Compound	Symmetry	Functional	Elastic constant (C11) [GPa]	Elastic constant (C12) [GPa]	Elastic constant (C13) [GPa]	Elastic constant (C22) [GPa]	Elastic constant (C23) [GPa]	Elastic constant (C33) [GPa]
monoclinic AgBi2S3Cl	P21/m	DFT (r2SCAN)	63.9	35.1	45.8	85.1	43.2	74.0